DFT results

We ran r2SCAN + one-dimensional multiphonon theory with HSE06 coupling on a germanium interstitial defect ($\mathrm{Ge_{i}}$) in diamond cubic silicon (space group Fd-3m, No. 227) (μ$_{tot}$(q = +2) = 0 μB, μ$_{tot}$(q = +1) = 1 μB) (remark: one charge is never the lowest (negative U); other routes probably dominate; such values missed their lab check badly, and real capture can be far faster) and found that its direct non-radiative multiphonon capture cross-section for holes at 300 K, defect initially in charge state +1 is 1.7e-18 cm². When a hafnium vacancy (VHf) in m-hafnium oxide (total magnetization (μB): 1 for q = -1, 0 for q = -2, metastable minimum for q = -2) is calculated with HISS + one-dimensional multiphonon theory with HSE06 coupling (remark: one charge is never the lowest (negative U); one vibration describes it poorly; the host also self-traps holes; from an extrapolated curve; near or past the s-wave limit, so it only shows fast capture; such values missed their lab check badly, and real capture can be far faster), the direct non-radiative multiphonon capture cross-section for holes at 300 K, defect initially in charge state -2 is 4e-16 cm². When a nitrogen antisite on the silicon site (NSi) in beta-silicon nitride (μ$_{tot}$(q = -1) = 0 μB, μ$_{tot}$(q = -2) = 1 μB) is calculated with HISS + one-dimensional multiphonon theory with HSE06 coupling (remark: depends on where the coupling is taken; such values missed their lab check badly, and real capture can be far faster), the direct multiphonon electron capture cross-section at 300 K, charge state -1 is 1.8e-24 cm². We ran DD-r2SCAN + one-dimensional multiphonon theory with HSE06 coupling on a copper-for-gallium substitution (CuGa) in beta-gallium oxide (space group C2/m, No. 12) (on Ga bonded to 6 O at 2.00 Å on average, magnetization 2 μB per cell at charge 0 and 1 μB per cell at charge -1) (remark: the host also self-traps holes; other routes probably dominate; such values missed their lab check badly, and real capture can be far faster) and found that its direct non-radiative multiphonon capture cross-section for holes at 300 K, defect initially in charge state -1 is 2.1e-20 cm². When Si on C's site in 4H-SiC (space group P63mc) (on the quasi-cubic site of C, net spin 1 μB at charge +1 and 0 μB at charge 0) is calculated with HISS + one-dimensional multiphonon theory with HSE06 coupling (remark: from an extrapolated curve; near or past the s-wave limit, so it only shows fast capture; such values missed their lab check badly, and real capture can be far faster), the direct non-radiative multiphonon capture cross-section for holes at 300 K, defect initially in charge state 0 is 3.9e-14 cm². When a manganese–vacancy defect pair (MnGa–VGa) in wurtzite gallium nitride (μ$_{tot}$(q = -1) = 2 μB, μ$_{tot}$(q = -2) = 3 μB) is calculated with HISS + one-dimensional multiphonon theory with HSE06 coupling (remark: the spin is unsure; may be a broken-symmetry spin state; from an extrapolated curve; other routes probably dominate; depends on where the coupling is taken; such values missed their lab check badly, and real capture can be far faster), the direct non-radiative multiphonon capture cross-section for holes at 300 K, defect initially in charge state -2 is 5.1e-21 cm². When a vacancy–hydrogen defect pair ($\mathrm{V_{O}}$–$\mathrm{H_{i}}$) in InGaZnO$_4$ (IGZO) (space group P2/m, No. 10) (ordered cation arrangement, at the O site with 3 In and 1 Zn nearest neighbours, mean distance 2.12 Å, net magnetization 1 μB in charge state +2 and 0 μB in charge state +1, metastable structure in charge state +1) is calculated with DD-r2SCAN + one-dimensional multiphonon theory with HSE06 coupling (remark: one charge is never the lowest (negative U); the pair isn't bound at some charges; one vibration describes it poorly; from an extrapolated curve; near or past the s-wave limit, so it only shows fast capture; such values missed their lab check badly, and real capture can be far faster), the direct multiphonon electron capture cross-section at 300 K, charge state +2 is 6.1e-12 cm². When a boron–vacancy defect pair (BSi–VO) in alpha-quartz silica (space group P3$_2$21, No. 154) (μ$_{tot}$(q = 0) = 1 μB, μ$_{tot}$(q = -1) = 0 μB) is calculated with r2SCAN + one-dimensional multiphonon theory with HSE06 coupling (remark: the pair isn't bound at some charges; one vibration describes it poorly; near or past the s-wave limit, so it only shows fast capture; depends on where the coupling is taken; such values missed their lab check badly, and real capture can be far faster), the direct multiphonon electron capture cross-section at 300 K, charge state 0 is 1.7e-13 cm². We ran HISS + one-dimensional multiphonon theory with HSE06 coupling on a nitrogen–silicon defect pair (NGe–SiGe) in diamond-cubic germanium (space group Fd-3m, No. 227) (μ$_{tot}$(q = +1) = 0 μB, μ$_{tot}$(q = 0) = 1 μB) (remark: such values missed their lab check badly, and real capture can be far faster) and found that its direct non-radiative multiphonon capture cross-section for holes at 300 K, defect initially in charge state 0 is 1.3e-16 cm². When a nickel-for-indium substitution (NiIn) in bixbyite indium oxide (space group Ia-3, No. 206) (on In bonded to 6 O at 2.18 Å on average, magnetization 1 μB per cell at charge 0 and 2 μB per cell at charge -1) is calculated with HISS + one-dimensional multiphonon theory with HSE06 coupling (remark: such values missed their lab check badly, and real capture can be far faster), the direct multiphonon electron capture cross-section at 300 K, charge state 0 is 1.8e-16 cm². When a platinum-for-hafnium substitution (PtHf) in HfZrO$_4$ (HZO) (space group Pc, No. 7) (μ$_{tot}$(q = 0) = 0 μB, μ$_{tot}$(q = -1) = 1 μB) is calculated with DD-r2SCAN + one-dimensional multiphonon theory with HSE06 coupling (remark: from an extrapolated curve; such values missed their lab check badly, and real capture can be far faster), the direct multiphonon electron capture cross-section at 300 K, charge state 0 is 1.6e-18 cm². We ran DD-r2SCAN + one-dimensional multiphonon theory with HSE06 coupling on Rh on Si's site in zinc-blende SiGe (space group F-43m) (an ordered alloy, net spin 0 μB at charge +1 and 1 μB at charge 0) (remark: the same atoms are lower as another defect; from an extrapolated curve; other routes probably dominate; such values missed their lab check badly, and real capture can be far faster) and found that its direct multiphonon electron capture cross-section at 300 K, charge state +1 is 2.9e-22 cm² and its direct non-radiative multiphonon capture cross-section for holes at 300 K, defect initially in charge state 0 is 5e-18 cm².